Simulation summary

When Y on Hf's site in HfO2 [Pca21] (net spin 1 μB at charge 0 and 0 μB at charge -1) is calculated with r2SCAN (remark: the same atoms are lower as another defect; from an extrapolated curve; such values missed their lab check), the relaxation energy in charge state 0, from the equilibrium geometry of charge state -1 is 0.76 eV and the dimensionless Huang–Rhys coupling constant S for the defect relaxing in charge state 0 from its charge -1 geometry is 27. We ran r2SCAN on Al on Si's site next to Au on Si's site in diamond cubic Si [Fd-3m] (net spin 1 μB at charge +1 and 2 μB at charge 0) (remark: the spin is unsure; depends on the cell's size; such values missed their lab check) and found that its relaxation energy in charge state +1, from the equilibrium geometry of charge state 0 is 0.02 eV, its dimensionless Huang–Rhys coupling constant S for the defect relaxing in charge state +1 from its charge 0 geometry is 1.3, its effective harmonic phonon energy of the q = +1 potential energy curve in the +1/0 configuration coordinate diagram is 15 meV, its relaxation energy in charge state 0, from the equilibrium geometry of charge state +1 is 0.03 eV, its dimensionless Huang–Rhys coupling constant S for the defect relaxing in charge state 0 from its charge +1 geometry is 1.6 and its effective harmonic phonon energy of the q = 0 potential energy curve in the +1/0 configuration coordinate diagram is 18 meV. When Te incorporated on the O sublattice (Te_O) in alpha-quartz SiO2 [P3_221, trigonal] (net spin 2 μB at charge +2 and 1 μB at charge +1, in a metastable form at charge +1) is calculated with DD-r²SCAN (remark: such values missed their lab check), the relaxation energy in charge state +2, from the equilibrium geometry of charge state +1 is 1.03 eV, the dimensionless Huang–Rhys coupling constant S for the defect relaxing in charge state +2 from its charge +1 geometry is 32, the effective harmonic phonon energy of the q = +2 potential energy curve in the +2/+1 configuration coordinate diagram is 24 meV, the relaxation energy in charge state +1, from the equilibrium geometry of charge state +2 is 1.06 eV, the dimensionless Huang–Rhys coupling constant S for the defect relaxing in charge state +1 from its charge +2 geometry is 34 and the effective harmonic phonon energy of the q = +1 potential energy curve in the +2/+1 configuration coordinate diagram is 23 meV. When Mo incorporated on the Si sublattice (Mo_Si) in 4H-SiC [P6_3mc, hexagonal] (on the quasi-cubic site of Si, net spin 0 μB at charge +2 and 1 μB at charge +1) is calculated with HSE06 (remark: such values missed their lab check), the relaxation energy in charge state +2, from the equilibrium geometry of charge state +1 is 0.33 eV, the dimensionless Huang–Rhys coupling constant S for the defect relaxing in charge state +2 from its charge +1 geometry is 4.0, the effective harmonic phonon energy of the q = +2 potential energy curve in the +2/+1 configuration coordinate diagram is 75 meV, the relaxation energy in charge state +1, from the equilibrium geometry of charge state +2 is 0.33 eV, the dimensionless Huang–Rhys coupling constant S for the defect relaxing in charge state +1 from its charge +2 geometry is 4.0 and the effective harmonic phonon energy of the q = +1 potential energy curve in the +2/+1 configuration coordinate diagram is 75 meV. When Si on Ga's site next to a vacancy of O in InGaZnO4 [P2/m] (with its cations ordered, on the O site with 1 Ga + 3 In neighbours at a mean 2.15 Å, net spin 0 μB at charge +3 and 1 μB at charge +2) is calculated with r2SCAN (remark: one charge is never the lowest (negative U); the pair isn't bound at some charges; from an extrapolated curve; such values missed their lab check), the relaxation energy in charge state +2, from the equilibrium geometry of charge state +3 is 0.64 eV and the dimensionless Huang–Rhys coupling constant S for the defect relaxing in charge state +2 from its charge +3 geometry is 28. We ran HSE06 on the As-vacancy pair (As_N–Va_Ga) in GaN (net spin 1 μB at charge -2 and 0 μB at charge -3) (remark: such values missed their lab check) and found that its relaxation energy in charge state -2, from the equilibrium geometry of charge state -3 is 0.49 eV, its dimensionless Huang–Rhys coupling constant S for the defect relaxing in charge state -2 from its charge -3 geometry is 13, its effective harmonic phonon energy of the q = -2 potential energy curve in the -2/-3 configuration coordinate diagram is 31 meV, its relaxation energy in charge state -3, from the equilibrium geometry of charge state -2 is 0.50 eV, its dimensionless Huang–Rhys coupling constant S for the defect relaxing in charge state -3 from its charge -2 geometry is 14 and its effective harmonic phonon energy of the q = -3 potential energy curve in the -2/-3 configuration coordinate diagram is 30 meV. When Re incorporated on the Si sublattice (Re_Si) in β-Si3N4 (net spin 1 μB at charge -4 and 2 μB at charge -5, in a metastable form at charge -5) is calculated with r2SCAN (remark: one charge is never the lowest (negative U); an unsure charge correction; one charge would lose its carrier to a band; such values missed their lab check), the relaxation energy in charge state -4, from the equilibrium geometry of charge state -5 is 0.88 eV, the dimensionless Huang–Rhys coupling constant S for the defect relaxing in charge state -4 from its charge -5 geometry is 29, the effective harmonic phonon energy of the q = -4 potential energy curve in the -4/-5 configuration coordinate diagram is 24 meV, the relaxation energy in charge state -5, from the equilibrium geometry of charge state -4 is 1.13 eV, the dimensionless Huang–Rhys coupling constant S for the defect relaxing in charge state -5 from its charge -4 geometry is 34 and the effective harmonic phonon energy of the q = -5 potential energy curve in the -4/-5 configuration coordinate diagram is 29 meV. We ran r2SCAN on P incorporated on the O sublattice (P_O) in α-Al2O3 (net spin 0 μB at charge +3 and 1 μB at charge +2, in a metastable form at charge +3) (remark: it has rearranged away from the named sites; one charge is never the lowest (negative U); such values missed their lab check) and found that its relaxation energy in charge state +3, from the equilibrium geometry of charge state +2 is 2.18 eV, its dimensionless Huang–Rhys coupling constant S for the defect relaxing in charge state +3 from its charge +2 geometry is 36, its effective harmonic phonon energy of the q = +3 potential energy curve in the +3/+2 configuration coordinate diagram is 56 meV, its relaxation energy in charge state +2, from the equilibrium geometry of charge state +3 is 2.58 eV, its dimensionless Huang–Rhys coupling constant S for the defect relaxing in charge state +2 from its charge +3 geometry is 59 and its effective harmonic phonon energy of the q = +2 potential energy curve in the +3/+2 configuration coordinate diagram is 40 meV. When a monovacancy (Va_C) in cubic C [Fd-3m, cubic] (net spin 0 μB at charge 0 and 1 μB at charge -1, in a metastable form at charge -1) is calculated with DD-r²SCAN (remark: the spin is unsure; may be a broken-symmetry spin state; such values missed their lab check), the relaxation energy in charge state 0, from the equilibrium geometry of charge state -1 is 0.13 eV, the dimensionless Huang–Rhys coupling constant S for the defect relaxing in charge state 0 from its charge -1 geometry is 1.5, the effective harmonic phonon energy of the q = 0 potential energy curve in the 0/-1 configuration coordinate diagram is 84 meV, the relaxation energy in charge state -1, from the equilibrium geometry of charge state 0 is 0.12 eV, the dimensionless Huang–Rhys coupling constant S for the defect relaxing in charge state -1 from its charge 0 geometry is 1.4 and the effective harmonic phonon energy of the q = -1 potential energy curve in the 0/-1 configuration coordinate diagram is 80 meV.